Calculated properties

La2Co4GaGe3 (space group P-4m2) / r²SCAN / n(La 5d) per atom summed over filled states: 2.3 / centroid of the occupied La 5d PDOS (E_F = 0): -2.69 eV / n(La 4f) per atom summed over filled states: 0.2 / centroid of the occupied La 4f PDOS (E_F = 0): -1.61 eV / n(Co 3d) per atom summed over filled states: 7.9 / centroid of the occupied Co 3d PDOS (E_F = 0): -1.87 eV
RbMnCmWO6 (space group P2_1, #4) / r2SCAN+U / absolute value of eQV_zz/h at the manganese nucleus: 46.1 MHz / maximum manganese nuclear quadrupole resonance (NQR) frequency: 13.7 MHz / V_zz(W): 5.85 ×10²¹ V/m² / W quadrupolar asymmetry parameter η_Q: 0.99
C14 Al2Zr (space group P6_3/mmc, #194) / r²SCAN / atomic volume: 17.6 Å3/atom
C8H6CaO5 (space group P2_1/c, #14) / r2SCAN+rVV10 / minimum hydrogen–oxygen bond distance d_min: 0.97 Å / minimum hydrogen–carbon bond distance d_min: 1.08 Å / minimum carbon–oxygen bond distance d_min: 1.26 Å / nearest-neighbour spacing d(C–C): 1.39 Å / minimum calcium–oxygen bond distance d_min: 2.29 Å